compound	space group	case	theory	result
HfZrCN	No. 160	-3.6% biaxial strain parallel to (10-10), zero out-of-plane strain	PBEsol	mean nearest-neighbor separation 2.216 angstrom; d_min(N–first shell) 2.208 angstrom; d_max from N to its first coordination shell 2.287 angstrom
Pd6GeSi5	No. 25	keeping the Ni6GeSi5 lattice	PBEsol	mean nearest-neighbor separation 2.311 angstrom; mean bond length between the Pd site and its 10 nearest neighbours 2.498 angstrom
NaBiPI	No. 160	keeping the AgBiPI lattice	PBEsol	mean nearest-neighbor separation 2.819 angstrom; mean bond length between the Na site and its 6 nearest neighbours 2.920 angstrom
ordered Mg2Hf0.5Zr0.5O4	No. 12	keeping the Mg4HfTiO8 lattice	r2SCAN	mean nearest-neighbor separation 1.996 angstrom; mean bond length between the Zr site and its 6 nearest neighbours 2.077 angstrom
MnCo2Pd	Pmm2	on the lattice of MnCo2Ni	PBE	mean nearest-neighbor separation 2.375 angstrom; mean bond length between the Pd site and its 12 nearest neighbours 2.545 angstrom
2H-AlP	-	ε = +3% along [1-100], all other strain components zero	PBE	mean nearest-neighbor separation 2.404 angstrom; d_min(P–first shell) 2.404 angstrom; d_max from P to its first coordination shell 2.423 angstrom
W2MoReS8	No. 25	+1.5% biaxial strain parallel to (010), zero out-of-plane strain	PBE+D3(BJ)	mean nearest-neighbor separation 2.403 angstrom; d_min(S–first shell) 2.379 angstrom; d_max from S to its first coordination shell 2.444 angstrom
ordered Hf0.5Ti0.5O2	No. 7	keeping the HfZrO4 lattice	PBEsol	mean nearest-neighbor separation 1.922 angstrom; mean bond length between the Ti site and its 7 nearest neighbours 2.163 angstrom
ordered Sc0.5Al0.5N	No. 166	+2% biaxial strain parallel to (0001), zero out-of-plane strain	LDA	mean nearest-neighbor separation 2.135 angstrom; d_min(N–first shell) 2.092 angstrom; d_max from N to its first coordination shell 2.199 angstrom
GeSi2O6	No. 21	ε = +1.5% along [010], all other strain components zero	PBE	mean nearest-neighbor separation 1.652 angstrom; d_min(O–first shell) 1.634 angstrom; d_max from O to its first coordination shell 1.765 angstrom
WMo2Re2S10	-	sheet, +2.4% biaxial strain in its plane	PBE	mean nearest-neighbor separation 2.406 angstrom; distance between the outermost atomic planes 3.143 angstrom; d_min(Re–first shell) 2.370 angstrom; d_max from Re to its first coordination shell 2.502 angstrom
InScZnO4	No. 160	ε = +3% along [1-100], all other strain components zero	PBEsol	mean nearest-neighbor separation 2.046 angstrom; d_min(Zn–first shell) 1.981 angstrom; d_max from Zn to its first coordination shell 2.069 angstrom